DFT results

thortveitite-type cobalt pyroarsenate, (110) face, 5.0 Å slab
functional: DFT-r2SCAN
net moment: 0.5 μB/atom

Sr2CuP2O8 [No. 12], (001) face, 12.6 Å slab
functional: DFT-HSE06
remark: not the ground state
net moment: 0.1 μB/atom

Co4NiCu [No. 156], (11-20) face, 4.9 Å slab
functional: DFT-HSE06
remark: doubtful: the run may have ended in a false, metastable or unconverged electronic or spin state
net moment: 1.4 μB/atom

CrRu5Al4 [No. 123], (110) face, 6.3 Å slab
functional: DFT-PBEsol
net moment: 0.0 μB/atom

CoCu4 [No. 166], (10-11) face, 8.6 Å slab
functional: DFT-PBEsol
net moment: 0.3 μB/atom

La3FeC3 [No. 63], (001) face, 13.6 Å slab
functional: DFT-PBEsol
net moment: 0.1 μB/atom

Mn2Pt5Zn, slab cut parallel to the (100) plane, parent-cubic {110} orientation, thickness of about 8 Å, with replacement of the outermost manganese by chromium
functional: DFT-r2SCAN
net moment: 1.1 μB/atom

Rh7Ni2 [No. 162], (0001) face, 12.8 Å slab
functional: r²SCAN+rVV10
net moment: 0.5 μB/atom

CaCoNiGe2 [No. 119]
functional: DFT-PBEsol
net moment: 0.1 μB/atom

Co5Pd2 [No. 12], (001) face, 15.1 Å slab
functional: DFT-HSE06
remark: doubtful: the cells may be in different spin or electronic states, so their differences needn't come from the stated change
net moment: 1.5 μB/atom

Ni5Cu4 [No. 139], (001) face, 3.5 Å slab
functional: DFT-HSE06
remark: doubtful: the cells may be in different spin or electronic states, so their differences needn't come from the stated change
net moment: 0.5 μB/atom

MnCu2Al Heusler alloy [No. 225], (110) face, 4.1 Å slab
functional: r²SCAN+SOC
net moment: 1.1 μB/atom

MnGeS4 [No. 12], nanosheet, layer number N = 1
functional: r²SCAN+rVV10
net moment: 0.5 μB/atom

Mn2Zr2CGe2 [No. 139], (100) face, 3.8 Å slab
functional: DFT-HSE06
net moment: 1.2 μB/atom

Fe2IrRh6 [No. 12], (001) face, 19.3 Å slab
functional: DFT-PBEsol
net moment: 0.6 μB/atom

TiVO4 [Pmma], (001) surface, 9.4 Å film
functional: DFT-r2SCAN
net moment: 0.2 μB/atom

BaCoAuP [P4/nmm], (100) surface, 5.7 Å film
functional: DFT-PBEsol
net moment: 0.0 μB/atom

Ta8VCrC8 [No. 83]
functional: DFT-PBEsol
net moment: 0.1 μB/atom

NdScO3 [Pnma]
functional: r²SCAN-L
net moment: 0.6 μB/atom

MgCo4Ga3 [R-3m], (11-20) surface, 6.1 Å film
functional: DFT-r2SCAN
net moment: 0.6 μB/atom

Mn3Ni [No. 139], (100) face, 3.5 Å slab
functional: HISS
net moment: 3.5 μB/atom

scheelite-type uranium(IV) silicate
functional: DFT-PBEsol
net moment: 0.3 μB/atom

SrFeB [No. 129], (100) face, 9.2 Å slab
functional: optB88-vdW
net moment: 0.2 μB/atom

VCu8 [No. 139]
functional: DFT-HSE06
remark: not the ground state
net moment: 0.3 μB/atom

Mn3Ga2Al [No. 65], (100) face, 7.6 Å slab
functional: DFT-PBEsol
net moment: 1.3 μB/atom

HfCrRuAl [No. 216], (110) face, 15.4 Å slab
functional: DFT-HSE06
net moment: 0.8 μB/atom

MoGeO4 [I41md]
functional: DFT-HSE06
net moment: 0.3 μB/atom

Pt5Ni4, slab cut parallel to the (001) plane, parent-cubic {210} orientation, thickness of about 8 Å, with replacement of the outermost nickel by gold
functional: DFT-r2SCAN
net moment: 0.4 μB/atom

DySI [No. 59], nanosheet, 2 monolayers
functional: DFT (LDA)
remark: not the ground state
net moment: 1.7 μB/atom

Cr2Pt6B, slab cut parallel to the (111) plane, approximately 14 Å thick, indexed in the ordered unit cell, with Mo on the outermost Cr sites
functional: HSE12
net moment: 0.7 μB/atom

BaFe2Si2 [No. 139], (100) face, 8.1 Å slab
functional: DFT-PBEsol
net moment: 0.5 μB/atom

MnFeNi2 [No. 160], (11-20) face, 6.1 Å slab
functional: DFT-HSE06
remark: doubtful: the result may owe much to the strain of another method's geometry
net moment: 2.1 μB/atom